Computed values

* an O vacancy near the interface of amorphous La2O3 on amorphous SiO2, 2.4 Å into the amorphous La2O3 from interface 1, total charge 0, reaction: the O vacancy + H2 → 2 H on its cations: HSE06 hybrid DFT (remark: one path at one site in one model; the start was held apart, and is no minimum; a lower spin state wasn't relaxed; not checked against measurements) initial-state energy, EIS, with the lone neutral site and H2 in the gas phase as the energy zero 0.26 eV
* regular Si–N bond in the interfacial region of Si4O5N2 on Si(001), 0.9 Å into the Si from interface 1, total charge 0, reaction: Si-N + H2 → Si-H + H-N: RPBE (remark: one path at one site in one model; not checked against measurements) initial-state energy, EIS, with the lone neutral site and H2 in the gas phase as the energy zero 1.89 eV, ETS relative to neutral site + H2(g) 3.20 eV, energy of the final state with respect to the neutral site plus free H2 1.31 eV
* a regular Ge-O bond near the interface of Al2O3 on Ge(001), 0.1 Å into the amorphous Al2O3 from interface 1, the upper (001) face of Ge against Al2O3, total charge 0, reaction: Ge-O + H2 → Ge-H + H-O: r²SCAN+rVV10 (remark: one path at one site in one model; not checked against measurements) initial-state energy, EIS, with the lone neutral site and H2 in the gas phase as the energy zero -0.02 eV, ETS relative to neutral site + H2(g) 0.76 eV, energy of the final state with respect to the neutral site plus free H2 0.20 eV